cubic CdSe(100)/cubic InP(100), lattice match 2 was studied in r2SCAN+rVV10 with dielectric-dependent hybrid r2SCAN band edges, where its valence band lineup (film measured from the substrate) equals -0.30 eV.
Within r2SCAN+rVV10 with HSE06 band edges, orthorhombic LaFeO₃(100)/cubic CdTe(110) is found to have a valence band lineup (film measured from the substrate) of -1.60 eV and a conduction band lineup (film measured from the substrate) of 0.77 eV.
Within r2SCAN+rVV10 with HSE06 band edges, Fm-3m LiBr(100) on F-43m CdSe(100) is found to have a valence band lineup (film measured from the substrate) of -1.79 eV and a conduction band lineup (film measured from the substrate) of 2.95 eV.
Within r2SCAN+rVV10 with HSE06 band edges, cubic CsPbF₃(100)/tetragonal PtS(101) is found to have a valence band lineup (film measured from the substrate) of -0.47 eV.
hexagonal Ba₄Ta₂O₉(10-10)/cubic CsCl(110) was studied in r2SCAN+rVV10 with HSE06 band edges, where its valence band lineup (film measured from the substrate) equals 2.24 eV and its conduction band lineup (film measured from the substrate) equals 1.25 eV.
monoclinic ZrS₃(001)/HfO₂(011) (Pbca) was studied in r2SCAN+rVV10 with HSE06 band edges, where its valence band lineup (film measured from the substrate) equals 0.32 eV and its conduction band lineup (film measured from the substrate) equals -3.72 eV.
cubic Si(110)/bixbyite Dy₂O₃(110) was studied in r2SCAN+rVV10 with HSE06 band edges (remark: 4f levels left out), where its valence band lineup (film measured from the substrate) equals 3.28 eV and its conduction band lineup (film measured from the substrate) equals -1.10 eV.
Within r2SCAN+rVV10 with HSE06 band edges, trigonal MgO₂H₂(0001)/cuprite Cu₂O(111) is found to have a valence band lineup (film measured from the substrate) of -2.91 eV and a conduction band lineup (film measured from the substrate) of 1.68 eV.
Within r2SCAN+rVV10 with HSE06 band edges, tetragonal Ba₄As₂O(001)/tetragonal AlGaAs₂(001) [zincblende (100)] is found to have a valence band lineup (film measured from the substrate) of 0.20 eV and a conduction band lineup (film measured from the substrate) of -0.42 eV.
cubic Y₂O₃(110)/cubic ZrO₂(110) was studied in r2SCAN+rVV10 with HSE06 band edges, where its valence band lineup (film measured from the substrate) equals -0.57 eV and its conduction band lineup (film measured from the substrate) equals 0.12 eV.
hexagonal KSnAs(10-10)/tetragonal Ca₄As₂O(101) was studied in r2SCAN+rVV10 with HSE06 band edges, where its valence band lineup (film measured from the substrate) equals 0.72 eV and its conduction band lineup (film measured from the substrate) equals -0.27 eV.
Within r2SCAN+rVV10 with HSE06 band edges, trigonal CaCd₂Sb₂(0001)/rhombohedral FeBO₃(0001) is found to have a valence band lineup (film measured from the substrate) of 3.10 eV and a conduction band lineup (film measured from the substrate) of -0.05 eV.